Computed values

1. Fe in place of Ti paired with a vacancy of O at the 180° domain wall on (100) in tetragonal PbTiO3, with a and b clamped to SrTiO3, charge +1, defect at (0.5, 0.5, 0.5) and (0, 0.5, 0.5) of the non-polar parent's cell, one defect per 65 Å² of wall: r2SCAN+rVV10 d_min(Fe) at the lowest-energy domain-wall site 1.87 angstrom, Bader charge of Fe at its most stable site at the domain wall 1.77 e, magnetic moment of Fe (at its best place at the wall) 4.00 μB, shortest iron bond in the energetically preferred domain 1.85 angstrom, net Bader charge of Fe in the lower-energy domain 1.75 e, magnetic moment of Fe (in its preferred domain) 3.98 μB